Calculated properties

[r2SCAN] Ti2S3O (Amm2), +0.8% uniaxial strain along [010] (remark: doubtful: it includes the strain energy of another functional's geometry): strain energy per atom = -0.877 meV per atom
[PBEsol] L10 GaTi: unit cell dimension a = 2.785 Å, cell parameter along the c axis = 3.922 Å, density = 6.420 g/cm3, average nearest-neighbour interatomic distance = 2.779 Å
[PBE+D3(BJ)] TiPTe3 (#148): ΔE_f = -0.25 eV per atom
[PBE+D3(BJ)] SbVTe4 (#31), (001) plane strained biaxially by -2%: electronic density of states near the Fermi level (within about 0.4 eV) = 0.696 states/eV per atom